| Formula | Space group | Case | Method | Remark | Result |
|---|---|---|---|---|---|
| YScTl2Te4 (yttrium scandium thallium telluride) | No. 10 | neutral vacancy on the tellurium sublattice (next to 1 Sc, 3 Tl and 2 Y), 32-atom supercell, referenced to the pure elements | PBEsol | - | energy of formation 3.06 eV |
| MgSc5Se6 (magnesium scandium selenide) | No. 12 | (010)-oriented surface, slab thickness = 17.2 Å | r2SCAN | - | nearest-neighbor distance averaged over all atoms 2.659 Å; distance between the top and bottom atomic planes of the slab 15.72 Å; minimum nearest-neighbour distance 2.581 Å |
| CrIr2Rh | I4/mmm | - | PBEsol+DMFT | - | largest screened d-shell local moment in the paramagnetic phase 0.944 Bohr magnetons; maximum equal-time d-shell moment 2.235 Bohr magnetons; quasi-particle mass in units of the bare band mass 1.546 |
| Zr-Pd-Ag compound Zr4PdAg | No. 123 | (101)-oriented surface, slab thickness = 12.6 Å | r2SCAN+SOC | doubtful: it includes the strain energy of another functional's geometry | surface energy 1.98 J/m2 |